Simulation summary

Calculations on substitutional Ag on the Si site in 4H-SiC (space group P6_3mc) (4H polytype, hexagonal (h) Si site, charge -1, 2 unpaired electrons, no free-carrier scattering, 1e20 defects/cm³) with HSE06 (partly with r²SCAN force constants) + T-matrix and Boltzmann transport (remark: the same calculation in r2SCAN missed its lab check on dopants that give free carriers; the defect's scattering is probably a little low; leaves out scattering by the defect's spin or reorientation; rough, as its electronic state depends on the k-points; the force constants are rough) yield a mean defect-induced phonon scattering rate at 2 THz of 3.6 ns⁻¹, a mean defect-induced phonon scattering rate at 3 THz of 220 ns⁻¹, a mean defect-induced phonon scattering rate at 4 THz of 390 ns⁻¹, a mean defect-induced phonon scattering rate at 6 THz of 230 ns⁻¹, a mean defect-induced phonon scattering rate at 8 THz of 180 ns⁻¹ and a mean defect-induced phonon scattering rate at 12 THz of 160 ns⁻¹.
With HSE06 (partly with r²SCAN force constants) + T-matrix and Boltzmann transport, we obtain for interstitial Au in zinc-blende GeSi (space group F-43m) (ordered model, charge +1, no free-carrier scattering, 1e20 defects/cm³) (remark: the same calculation in r2SCAN missed its lab check on dopants that give free carriers; the real, disordered material conducts heat much less well; rough, as an atom is too loosely held to be harmonic) a mean defect-induced phonon scattering rate at 0.5 THz of 0.12 ns⁻¹, a mean defect-induced phonon scattering rate at 1 THz of 3.1 ns⁻¹, a mean defect-induced phonon scattering rate at 1.5 THz of 43 ns⁻¹, a mean defect-induced phonon scattering rate at 2 THz of 170 ns⁻¹, a mean defect-induced phonon scattering rate at 3 THz of 91 ns⁻¹ and a mean defect-induced phonon scattering rate at 4 THz of 100 ns⁻¹.